DFT results

Within ωB97M-V/SMD//B3LYP-D4 with no outer waters, aqueous [Zr(C5H8NO4)(OH)3(H2O)] (distorted octahedral, singlet, ligand bound by 2 carboxyl O, protonated at amine N; ligand, in any protonation state: L-glutamate) is found to have a smallest Zr–O_carboxyl WBI of 0.41, a highest Zr–O(carboxyl) Wiberg bond order of 0.45, a smallest Zr–O(hydroxide) Wiberg bond index (WBI) of 0.71, a largest Zr–hydroxide Wiberg bond order of 0.89 and a Zr–O(water) Wiberg bond order of 0.30.